Calculated properties

Compound & Space group & Case & Functional & Remark & Phonon thermal conductivity degradation (T = 300 K) [%] & Increase in thermal resistivity at 300 K [m K/kW] \\
\hline
wurtzite AlN & P63mc & interstitial Ti, charge +2, 2 unpaired electrons, no free-carrier scattering, 1e20 defects/cm³, averaged over directions & r²SCAN + T-matrix and Boltzmann transport & this method missed its lab check on dopants that give free carriers; the defect's scattering is probably a little low; leaves out scattering by the defect's spin or reorientation & 56 & 3.7 \\